Calculated properties

compound & method & magnitude of the transition state's imaginary frequency [cm-1] & H-H distance in the transition state (breaking bond) [Å] & Ti-C distance in the transition state (breaking bond) [Å] & C-H distance in the transition state (forming bond) [Å] & Ti-H distance in the transition state (forming bond) [Å] \\
\hline
gas-phase reaction TiCp(NMe2)3 + H2 → TiH(NMe2)3 + CpH & PBE0-D3(BJ) & 1012 & 1.048 & 3.624 & 1.371 & 1.841 \\